DFT results

Within DFT-LDA, a neutral nitrogen vacancy (V(N)) (next to 1 Al and 4 Sc) in trigonal ScAl₂N₃ [P3̄m1] (cell size N_atoms = 36) (remark: doubtful) is found to have a net spin magnetization integrated over the cell of 0.000 Bohr magnetons and a maximum site-projected spin moment of 0.000 Bohr magnetons.
Within GGA-PBE, selenium incorporated on the arsenic sublattice (Se(As)) in rhombohedral B₆As [R3̄m] (sublattice concentration 1/4) (remark: doubtful) is found to have a net spin magnetization integrated over the cell of 0.220 Bohr magnetons and a maximum site-projected spin moment of 0.066 Bohr magnetons.
Mercury incorporated on the aluminum sublattice (Hg(Al)) (site 1 of 5) in rhombohedral Al₅As₄Sb [R3m] (sublattice concentration 1/20) was studied in DFT-LDA (remark: doubtful), where its net spin magnetization integrated over the cell equals 0.000 Bohr magnetons and its maximum site-projected spin moment equals 0.000 Bohr magnetons.
Lead incorporated on the indium sublattice (Pb(In)) in hexagonal InS [P6₃/mmc] (sublattice concentration 1/16) was studied in PBE+D3(BJ) (remark: doubtful: the moment doesn't fit the electron count, so bands are partly filled on this k-mesh), where its net spin magnetization integrated over the cell equals 0.556 Bohr magnetons and its maximum site-projected spin moment equals 0.059 Bohr magnetons.
Within PW91, a neutral gallium vacancy (V(Ga)) (4-fold site) in orthorhombic Mg₂Ga₃AlO₈ [Imm2] (cell size N_atoms = 28) is found to have a net spin magnetization integrated over the cell of 3 Bohr magnetons and a maximum site-projected spin moment of 0.615 Bohr magnetons.
A neutral native phosphorus interstitial (Pᵢ) in rhombohedral AlBNP [R3m] (cell size N_atoms = 28) was studied in B3LYP (remark: doubtful), where its net spin magnetization integrated over the cell equals 0.000 Bohr magnetons and its maximum site-projected spin moment equals 0.000 Bohr magnetons.
Carbon incorporated on the nitrogen sublattice (C(N)) (site 3 of 4) in monoclinic YScGa₄N₆ [Cm] (with 8.33% carbon) was studied in GGA-PBE (remark: doubtful), where its net spin magnetization integrated over the cell equals 0.997 Bohr magnetons.
Within GGA-PBEsol, a neutral nitrogen vacancy (V(N)) (next to 2 Si) in rhombohedral Zr₃Si₃N₈ [R3] (cell size N_atoms = 28) is found to have a net spin magnetization integrated over the cell of 0.999 Bohr magnetons and a maximum site-projected spin moment of 0.093 Bohr magnetons.
Germanium incorporated on the bismuth sublattice (Ge(Bi)) in rhombohedral LaBiO₃ [R3c] (sublattice concentration 1/6) was studied in GGA-PBE, where its net spin magnetization integrated over the cell equals 1 Bohr magnetons and its maximum site-projected spin moment equals 0.350 Bohr magnetons.
Within GGA-PBE, a neutral titanium vacancy (V(Ti)) in orthorhombic ZrTiO₄ [Pmc2₁] (cell size N_atoms = 24) is found to have a net spin magnetization integrated over the cell of 2 Bohr magnetons and a maximum site-projected spin moment of 0.828 Bohr magnetons.
A neutral titanium vacancy (V(Ti)) (site 1 of 2) in tetragonal BaSrTi₂O₆ [P4mm] (cell size N_atoms = 30) was studied in PBEsol+U, where its net spin magnetization integrated over the cell equals 3.993 Bohr magnetons and its maximum site-projected spin moment equals 0.633 Bohr magnetons.
Phosphorus incorporated on the oxygen sublattice (P(O)) (next to 1 Cd and 3 Zn) in rhombohedral CdZnO₂ [R3m] (with 7.14% phosphorus) was studied in GGA-PBE (remark: doubtful), where its net spin magnetization integrated over the cell equals 1.074 Bohr magnetons.
A neutral magnesium vacancy (V(Mg)) in rhombohedral MgZnO₂ [R3̄m] (cell size N_atoms = 28) was studied in GGA-PBE (remark: doubtful), where its net spin magnetization integrated over the cell equals 1.99 Bohr magnetons.
Chlorine incorporated on the oxygen sublattice (Cl(O)) (site 2 of 3) in orthorhombic CrO₃ [Ama2] (sublattice concentration 1/24) was studied in r²SCAN, where its net spin magnetization integrated over the cell equals 1 Bohr magnetons and its maximum site-projected spin moment equals 1.047 Bohr magnetons.
A neutral tin vacancy (V(Sn)) (site 1 of 2) in orthorhombic Sn₃GeO₈ [Cmmm] (cell size N_atoms = 24) was studied in GGA-PBE, where its net spin magnetization integrated over the cell equals 3.996 Bohr magnetons and its maximum site-projected spin moment equals 0.598 Bohr magnetons.
Within GGA-PBEsol, Mg substituting for Ag in LiAgCl2 [R3m] (25% Mg) (remark: doubtful: the moment doesn't fit the electron count, so bands are partly filled on this k-mesh) is found to have a net spin magnetization integrated over the cell of 0.514 Bohr magnetons and a maximum site-projected spin moment of 0.067 Bohr magnetons.
Fluorine incorporated on the oxygen sublattice (F(O)) (next to 1 Fe and 2 Sb) in orthorhombic FeSbO₄ [Cmmm] (sublattice concentration 1/16) was studied in r²SCAN (remark: doubtful), where its net spin magnetization integrated over the cell equals 0.111 Bohr magnetons and its maximum site-projected spin moment equals 3.903 Bohr magnetons.
Within HSE, a neutral native aluminum interstitial (Alᵢ) in trigonal InGaAlP₃ [P3m1] (cell size N_atoms = 24) (remark: doubtful) is found to have a net spin magnetization integrated over the cell of 0.500 Bohr magnetons and a maximum site-projected spin moment of 0.023 Bohr magnetons.
Cl substituting for Se (site 1 of 3) in InGa3Se3S [P3m1] (1 in 12) was studied in PBE+D3(BJ) (remark: doubtful: the moment doesn't fit the electron count, so bands are partly filled on this k-mesh), where its net spin magnetization integrated over the cell equals 0.556 Bohr magnetons and its maximum site-projected spin moment equals 0.030 Bohr magnetons.
Lithium incorporated on the cadmium sublattice (Li(Cd)) (site 5 of 5) in rhombohedral Cd₅Zn₂SSe₆ [R3m] (with 20% lithium) was studied in PBE+D3 (remark: doubtful), where its net spin magnetization integrated over the cell equals 0.178 Bohr magnetons and its maximum site-projected spin moment equals 0.072 Bohr magnetons.
Within PBEsol+D3(BJ), a neutral arsenic vacancy (V(As)) (site 2 of 6) in monoclinic GaAlAs₂ [Cm] (cell size N_atoms = 36) (remark: doubtful) is found to have a net spin magnetization integrated over the cell of 0.000 Bohr magnetons and a maximum site-projected spin moment of 0.000 Bohr magnetons.
Within PBE+D3(BJ), titanium incorporated on the bismuth sublattice (Ti(Bi)) in tetragonal BiOI [P4/nmm] (sublattice concentration 1/8) is found to have a net spin magnetization integrated over the cell of 0.995 Bohr magnetons and a maximum site-projected spin moment of 0.773 Bohr magnetons.
Vanadium incorporated on the tungsten sublattice in a sheet of WS₂ (+0.5% in-plane biaxial strain, 14.3% V doping) was studied in GGA-PBEsol (remark: doubtful), where its net spin magnetization integrated over the cell equals 0.333 Bohr magnetons and its maximum site-projected spin moment equals 0.115 Bohr magnetons.
Within GGA-PBEsol, a neutral Cd vacancy (next to 1 S and 3 Te) in Cd2STe [R3m] (28-atom cell) (remark: doubtful) is found to have a net spin magnetization integrated over the cell of 0.500 Bohr magnetons and a maximum site-projected spin moment of 0.055 Bohr magnetons.